crystal; symmetry; theory; remark; result; observed
NASICON-type CuTi2P3O12; -; HSE; -; "theoretical min. direct gap 2.13 eV; theoretical band gap including spin-orbit coupling 2.11 eV"; -
CuAs2O4; No. 135; r²SCAN; -; "n-type DOS effective mass 9.9 m_0; electron effective density of states (Nc) at 300 K 7.8e+20 cm^-3; energy offset of the next same-spin conduction band 0.00 eV; separation between the spin-up and spin-down conduction band minima 1.58 eV; hole mass 3.0 m_0; effective hole mass for density of states calculations 8.4 m_0"; -
Ca(AsF6)F; P-1; r²SCAN; -; "K/G 2.46; longitudinal wave velocity 4.27 km/s; transverse elastic wave velocity vt 2.19 km/s; Debye-averaged speed of sound 2.46 km/s; Debye temperature 315 K; lower limit of lattice thermal conductivity 0.89 W/m·K"; -
rhombohedral C60 polymer (C); No. 166; r2SCAN+rVV10; -; "ab-plane effective electron mass 1.2 m_0; me*[001] 4.5 m_0"; "C (bilayer graphene): electron mass 0.035 m_e (in the basal plane, cyclotron effective mass, gated bilayer on oxidised silicon, carrier density 1.5e11 to 5e12 per cm2, Shubnikov-de Haas temperature dependence); C (diamond, Fd-3m): electron mass 0.386 m_e (single crystal, conductivity, time-resolved cyclotron resonance)"
LaIrGa6; P4/mmm; r²SCAN; -; N(EF) 0.34 per eV per atom; -
In2IrRhLa6; No. 148; r²SCAN; -; "reflectivity at 450 nm 49 %; reflectivity at 550 nm 55 %; reflectivity at 633 nm 57 %; reflectivity at 650 nm 57 %"; -
InCuTe2; No. 160; r2SCAN+rVV10; -; "centre of gravity of the occupied Te 5s states with respect to the Fermi energy -12.14 eV; tellurium 5p occupation number per atom 4.5; centre of gravity of the occupied Te 5p states with respect to the Fermi energy -3.72 eV"; -
KInBrCl; P4mm; r2SCAN+rVV10 shifted to the HSE06 gap; -; "n∞ 2.08; electronic part of the relative permittivity (εel) 4.32; real refractive index (589 nm) 2.39; double refraction at long wavelengths 0.161; optical anisotropy Δn (589 nm) 0.411; absorption threshold for vertical transitions at α = 1 μm⁻¹ 2.08 eV"; -
U2CoC2H; Immm; r²SCAN; -; "reflectivity at 450 nm 45 %; reflectivity at 550 nm 43 %; reflectivity at 633 nm 45 %; reflectivity at 650 nm 46 %"; -
AuKS; No. 63; r2SCAN+rVV10; -; "average partial charge on potassium by Bader partitioning 0.82 e; average partial charge on gold by Bader partitioning -0.06 e; average partial charge on sulfur by Bader partitioning -0.76 e"; -
Mo4Nb3; No. 148; r²SCAN; -; "N_4d(EF) of Nb in states/(eV·Nb atom) 0.36; N_4d(EF) of Mo in states/(eV·Mo atom) 0.50"; -
VAg2LiO4; No. 82; r²SCAN; -; "average partial charge on lithium by Bader partitioning 0.90 e; average partial charge on silver by Bader partitioning 0.67 e; average partial charge on vanadium by Bader partitioning 2.23 e; average partial charge on oxygen by Bader partitioning -1.12 e"; -
BaNbVO6; P3; r²SCAN; -; "energy above the ground-state hull 58 meV atom⁻¹; crystal binding energy relative to isolated atoms 6.29 eV per atom; density 4.69 g/cm^3"; -
C13H28N2O13; P1; r2SCAN+rVV10; -; "band gap pressure coefficient -7.3 meV/GPa; theoretical bandgap volume deformation potential αV 0.15 eV; theoretical dE_g^dir/d ln V -0.98 eV; inverse volume compressibility 21.1 GPa"; -
CuLaCaTe3; No. 63; r2SCAN+rVV10; -; energy offset between the first and second valence bands 0.00 eV; -
ordered CsTe0.5S1.5; No. 14; r2SCAN+rVV10; -; "valence-band hole effective mass at an angle of 3° to a 3.9 m_0; hole eff. mass (3° from ab-plane normal) 9.7 m_0; hole eff. mass (b direction) 11 m_0"; -
InYPb2S5; No. 36; r2SCAN+rVV10; -; formation enthalpy -1.18 eV per atom; -
Sc2GaC; P63/mmc; r²SCAN; -; "closest Sc–C contact distance 2.27 Å; closest Sc–Ga contact distance 3.08 Å"; -
C28H46Mn; P-1; r2SCAN+rVV10; -; "opposite-spin valence band edge below the VBM 0.71 eV; fully spin-polarised energy range at the bottom of the conduction band 1.28 eV"; -
C10H4N4S4; P21/c; r2SCAN+rVV10; -; "hole eff. mass (b direction) 0.72 m_0; hole effective mass at 17° from [101] 0.91 m_0"; -
CaAu6In; Amm2; r²SCAN; -; "L* value 90; CIE a* -2; CIE 1976 b* coordinate 13; CIE 1976 a,b chroma 13"; -
Fe6Ge2Si; No. 189; HSE; -; theoretical energy band gap 0.00 eV; -
La6ZnSn2; P-62m; r²SCAN; metallic, and in good metals electrons carry most of the heat; "K/G 1.97; longitudinal wave velocity 3.41 km/s; transverse elastic wave velocity vt 1.88 km/s; Debye-averaged speed of sound 2.09 km/s; Debye temperature 195 K; lower limit of lattice thermal conductivity 0.39 W/m·K"; -
CdNdCsTe3; No. 63; r2SCAN+rVV10; -; "electron effective mass me* along the a direction 0.26 m_0; me*[001] 1.4 m_0; electron effective mass along [010] 1.9 m_0"; -